Calculated properties

[DFT (r2SCAN)] AgSb (#2): resistivity times mean free path along worst axis = 55.8 ×10⁻¹⁶ Ω m²